Formula  Symmetry  Method  Result
In$_{3}$BP$_{2}$As$_{2}$  #160  GGA-PBE  C$_{33}$ 140.5 GPa; C$_{44}$ 27.53 GPa; Hill-averaged Poisson ratio 0.304; H$_{V}$ (empirical estimate) 4.161 GPa; polycrystalline longitudinal elastic wave velocity v$_{l}$ 4.480 km s⁻¹; isotropic aggregate V$_{S}$ 2.377 km s⁻¹
Ba$_{2}$SnZrO$_{6}$  #123  PBEsol+U  C$_{33}$ 308.1 GPa; C$_{44}$ 89.32 GPa; Hill-averaged Poisson ratio 0.245; polycrystalline longitudinal elastic wave velocity v$_{l}$ 6.527 km s⁻¹; isotropic aggregate V$_{S}$ 3.792 km s⁻¹; Θ$_{D}$ (elastic) 516.0 K
Mg$_{2}$STe  #160  GGA-PBEsol  C$_{33}$ 75.81 GPa; C$_{44}$ 11.43 GPa; Hill-averaged Poisson ratio 0.353; polycrystalline longitudinal elastic wave velocity v$_{l}$ 4.490 km s⁻¹; isotropic aggregate V$_{S}$ 2.141 km s⁻¹; Θ$_{D}$ (elastic) 237.4 K
LuPd$_{4}$P$_{2}$  #136  GGA-PBEsol  C$_{33}$ 191.1 GPa; C$_{44}$ 67.88 GPa; Hill-averaged Poisson ratio 0.416; polycrystalline longitudinal elastic wave velocity v$_{l}$ 4.508 km s⁻¹; isotropic aggregate V$_{S}$ 1.709 km s⁻¹; Θ$_{D}$ (elastic) 232.0 K